hydroxylated α-Al2O3(0001), with 15.3 bridging OH per nm², surface Al atom (bonded to 5 O, and to F of the adsorbate; 0.9 Å below the adsorbate-free surface's top heavy atom) beside reacted PF5 (split into F4HOP (with OH from the slab, with no bond to the surface) and F (on Al)), coverage 0.73 per nm²; PBEsol ΔSCF on r²SCAN+rVV10 geometries (remark: its lab check passed, but had no case like this; its calibration, in a metal, may not carry over; other products may be lower); Al 2p3/2 core ionization energy (relative to the vacuum level of the surface with no adsorbate, calibrated using one experimental peak) 77.42 eV